B2AsP (P-4m2)
functional: r²SCAN with HSE06 band edges
p type limit above valence band: -1.02 eV
n type limit below conduction band: -0.34 eV

BaAgAs (P63/mmc)
functional: r²SCAN+rVV10 with HSE06 band edges
p type limit above valence band: -1.53 eV
n type limit below conduction band: 0.33 eV

V2O5 (Pnma)
functional: r²SCAN+rVV10 with HSE06 band edges
remark: only lower bounds
p type limit above valence band: 2.00 eV
n type limit below conduction band: -0.34 eV

HgBeTe2 (I-42d)
functional: r²SCAN+rVV10 with HSE06 band edges
p type limit above valence band: -0.53 eV
n type limit below conduction band: 0.79 eV

β-TaON (P21/c)
functional: r²SCAN with HSE06 band edges
p type limit above valence band: 2.07 eV
n type limit below conduction band: -0.29 eV

tungstenite (WS2) (P63/mmc)
functional: r²SCAN+rVV10 with HSE06 band edges
remark: only lower bounds
p type limit above valence band: -1.60 eV
n type limit below conduction band: -1.03 eV

WO2Cl2 (Pmc21)
functional: r²SCAN+rVV10 with HSE06 band edges
p type limit above valence band: 0.99 eV
n type limit below conduction band: -0.62 eV

SnO (Pmn21)
functional: r²SCAN+rVV10 with HSE06 band edges
p type limit above valence band: 0.05 eV
n type limit below conduction band: -0.03 eV

Lu6WO12 (R-3)
functional: r²SCAN with HSE06 band edges
remark: only lower bounds
p type limit above valence band: 1.29 eV
n type limit below conduction band: 0.58 eV

Ge4Se3S (P-1)
functional: r²SCAN+rVV10 with HSE06 band edges
p type limit above valence band: -0.30 eV
n type limit below conduction band: 0.57 eV

Sr2SmSbO6 (P21/c)
functional: r²SCAN with HSE06 band edges
p type limit above valence band: 1.23 eV
n type limit below conduction band: 1.78 eV

Bi4(P2Se6)3 (P-1)
functional: r²SCAN+rVV10 with HSE06 band edges
p type limit above valence band: 0.72 eV
n type limit below conduction band: 0.70 eV

Mg2(SeO3)F2 (Pnma)
functional: r²SCAN with HSE06 band edges
remark: only lower bounds
p type limit above valence band: 1.03 eV
n type limit below conduction band: 2.15 eV

CaCu2O4 (I41/a)
functional: r²SCAN with HSE06 band edges
p type limit above valence band: 0.58 eV
n type limit below conduction band: -1.55 eV

In2Te2Se (Cc)
functional: r²SCAN+rVV10 with HSE06 band edges
p type limit above valence band: 0.25 eV
n type limit below conduction band: -0.13 eV

ThNI (P4/nmm)
functional: r²SCAN+rVV10 with HSE06 band edges
p type limit above valence band: 0.79 eV
n type limit below conduction band: -0.62 eV